gaseous AlH2(NHtBu)⁻ (doublet, anion of: (tert-butylamido)dihydridoaluminium) was studied in ωB97X-D3(BJ) (remark: the ion is at best metastable), where its central atom–ligand distance d(Al–H) equals 1.634 Å, its R_Al–N equals 1.864 Å, its angle H-Al-H equals 113 °, its smallest angle subtended at aluminum by its hydrogen and nitrogen neighbours equals 105 ° and its widest H–Al–N angle equals 112 °. Within ωB97X-D3(BJ), gaseous AlH(NMe2)⁺ (singlet, cation of: (dimethylamido)hydridoaluminium) is found to have a central atom–ligand distance d(Al–H) of 1.546 Å, a R_Al–N of 1.711 Å and a θ(H–Al–N) of 180 °. Within ωB97X-D3(BJ), gaseous AlH(OtBu) (name: (tert-butoxo)hydridoaluminium) is found to have a central atom–ligand distance d(Al–H) of 1.606 Å, a R_Al–O of 1.693 Å and a θ(H–Al–O) of 114 °. gaseous [AlH2(SMe)]2 was studied in PBE0-D3(BJ), where its Al-H bond length (central atom to ligand) equals 1.585 Å, its Al-S bond length (central atom to ligand) equals 2.354 Å, its IAO atomic charge at the Al center equals 0.55 e, its Bader charge of the central Al atom equals 2.26 e and its through-space distance between the two central atoms equals 3.151 Å. gaseous AlHMeCl (name: chlorohydrido(methyl)aluminium) was studied in ωB97X-D3(BJ), where its central atom–ligand distance d(Al–H) equals 1.575 Å, its R_Al–C equals 1.938 Å, its R_Al–Cl equals 2.103 Å, its θ(C–Al–Cl) equals 118 °, its θ(C–Al–H) equals 125 ° and its θ(Cl–Al–H) equals 117 °. Within ωB97X-D3(BJ), gaseous AlH(NHtBu)⁺ (singlet, cation of: (tert-butylamido)hydridoaluminium) is found to have a central atom–ligand distance d(Al–H) of 1.546 Å, a R_Al–N of 1.717 Å and a θ(H–Al–N) of 165 °. gaseous AlH3(NEtMe2) (name: (ethyldimethylamine)trihydridoaluminium (DMEAA)) was studied in ωB97X-D3(BJ), where its central atom–ligand distance d(Al–H) equals 1.606 Å, its R_Al–N equals 2.052 Å, its narrowest H–Al–H angle equals 115 °, its maximum H-Al-H angle equals 117 °, its smallest angle subtended at aluminum by its hydrogen and nitrogen neighbours equals 99 ° and its widest H–Al–N angle equals 104 °. gaseous AlH2(iPr) was studied in PBE0-D3(BJ), where its Al-H bond length (central atom to ligand) equals 1.591 Å, its Al-C bond length (central atom to ligand) equals 1.967 Å, its IAO atomic charge at the Al center equals 0.82 e and its Bader charge of the central Al atom equals 2.23 e. Within ωB97X-D3(BJ), gaseous AlH(NMe3)⁺ (doublet, cation of: hydrido(trimethylamine)aluminium) is found to have a central atom–ligand distance d(Al–H) of 1.589 Å, a R_Al–N of 1.993 Å and a θ(H–Al–N) of 106 °. gaseous AlH2Cl was studied in PBE0-D3(BJ), where its Al-H bond length (central atom to ligand) equals 1.574 Å, its Al-Cl bond length (central atom to ligand) equals 2.097 Å, its IAO atomic charge at the Al center equals 0.85 e and its Bader charge of the central Al atom equals 2.27 e. Within ωB97X-D3(BJ), the bimolecular gas-phase insertion step SiH₂ + AlH(CH₃)₂ → Al(SiH₃)(CH₃)₂ is found to have a reacting Al-H bond length in reactant 1 of 1.59 Å, a Mayer bond index for the Al-H bond that reacts in the first reactant of 0.94 and an Al partial charge in the first reactant (Hirshfeld scheme) of 0.55 e. Within ωB97X-D3(BJ), the gas-phase ligand exchange RuCl4 + AlH3 → RuHCl3 + AlH2Cl is found to have an Al–H bond length (reacting bond, second reactant) of 1.59 Å, a MBO(Al–H) for the reacting bond in the second reactant of 0.95 and a Hirshfeld charge on Al in the second reactant of 0.49 e. gaseous AlH3 was studied in PBE0-D3(BJ), where its Al-H bond length (central atom to ligand) equals 1.584 Å, its IAO atomic charge at the Al center equals 0.70 e and its Bader charge of the central Al atom equals 2.22 e. Within ωB97X-D3(BJ), gaseous AlH2(nBu)⁻ (doublet, anion of: butyldihydridoaluminium) is found to have a central atom–ligand distance d(Al–H) of 1.640 Å, a central atom–ligand distance d(Al–C) of 2.022 Å, a smallest angle subtended at aluminum by its carbon and hydrogen neighbours of 110 °, a widest C–Al–H angle of 111 ° and an angle H-Al-H of 111 °. the bimolecular gas-phase insertion step SiCl₂ + AlH(CH₃)₂ → Al(SiHCl₂)(CH₃)₂ was studied in ωB97X-D3(BJ), where its Al–H distance in the product (broken bond) equals 3.48 Å, its Mayer bond order (MBO) of the cleaved Al–H bond in the product equals 0.00, its r(Al–Si) for the bond formed in the product equals 2.44 Å, its Mayer bond order (MBO) of the newly formed Al–Si bond in the product equals 0.80, its r(Si–H) for the bond formed in the product equals 1.48 Å and its Mayer bond order (MBO) of the newly formed Si–H bond in the product equals 0.94. Within ωB97X-D3(BJ), gaseous AlHFCl⁺ (doublet, cation of: chlorofluorohydridoaluminium) is found to have a R_Al–H of 1.727 Å, a R_Al–F of 1.601 Å, a R_Al–Cl of 2.062 Å, a θ(Cl–Al–F) of 152 °, a θ(Cl–Al–H) of 72 ° and a θ(F–Al–H) of 137 °. gaseous AlH(OMe)2⁺ (doublet, cation of: hydridodimethoxoaluminium) was studied in ωB97X-D3(BJ), where its central atom–ligand distance d(Al–H) equals 1.545 Å, its shortest distance from the central aluminum atom to a ligand oxygen atom equals 1.627 Å, its longest Al(center)–O(ligand) distance equals 1.870 Å, its smallest angle subtended at aluminum by its hydrogen and oxygen neighbours equals 111 °, its widest H–Al–O angle equals 146 ° and its angle O-Al-O equals 103 °. gaseous [AlH2(NMe2)]2 was studied in PBE0-D3(BJ), where its Al-H bond length (central atom to ligand) equals 1.592 Å, its Al-N bond length (central atom to ligand) equals 1.962 Å, its IAO atomic charge at the Al center equals 0.77 e, its Bader charge of the central Al atom equals 2.33 e and its through-space distance between the two central atoms equals 2.773 Å. gaseous AlH2(AsH3)⁻ (singlet, anion of: (arsine)dihydridoaluminium) was studied in ωB97X-D3(BJ), where its central atom–ligand distance d(Al–H) equals 1.681 Å, its R_Al–As equals 2.616 Å, its smallest angle subtended at aluminum by its arsenic and hydrogen neighbours equals 84 °, its widest As–Al–H angle equals 86 ° and its angle H-Al-H equals 98 °. Within ωB97X-D3(BJ), gaseous AlH3(C2H4) (name: (ethylene)trihydridoaluminium) is found to have a central atom–ligand distance d(Al–H) of 1.590 Å, a central atom–ligand distance d(Al–C) of 2.562 Å, a smallest C2H4-Al-H angle of 96 degrees, a largest C2H4-Al-H angle of 97 degrees, a narrowest H–Al–H angle of 118 ° and a maximum H-Al-H angle of 119 °. gaseous AlH3(CO) was studied in PBE0-D3(BJ), where its Al-H bond length (central atom to ligand) equals 1.592 Å, its Al-C bond length (central atom to ligand) equals 2.149 Å, its IAO atomic charge at the Al center equals 0.45 e and its Bader charge of the central Al atom equals 2.25 e. AlH(CH₃)₂ + HCl → Al(CH₃)₂Cl + H₂ (gas-phase protonolysis) was studied in ωB97X-D3(BJ), where its reacting Al-H bond length in reactant 1 equals 1.59 Å, its Mayer bond index for the Al-H bond that reacts in the first reactant equals 0.94, its Al partial charge in the first reactant (Hirshfeld scheme) equals 0.55 e, its H–Cl bond length (reacting bond, second reactant) equals 1.28 Å and its MBO(H–Cl) for the reacting bond in the second reactant equals 0.99. the ligand-exchange pathway from AlH(CH₃)₂ + SiH₂Cl₂ to Al(CH₃)₂Cl + SiH₃Cl in the gas phase was studied in ωB97X-D3(BJ), where its reacting Al-H bond length in reactant 1 equals 1.59 Å, its Mayer bond index for the Al-H bond that reacts in the first reactant equals 0.94, its Al partial charge in the first reactant (Hirshfeld scheme) equals 0.55 e, its Si–Cl bond length (reacting bond, second reactant) equals 2.04 Å, its MBO(Si–Cl) for the reacting bond in the second reactant equals 1.18 and its Hirshfeld charge on Si in the second reactant equals 0.35 e. gaseous AlH2(NiPr2)⁺ (doublet, cation of: (diisopropylamido)dihydridoaluminium) was studied in ωB97X-D3(BJ), where its central atom–ligand distance d(Al–H) equals 1.563 Å, its R_Al–N equals 1.915 Å, its angle H-Al-H equals 135 ° and its θ(H–Al–N) equals 112 °.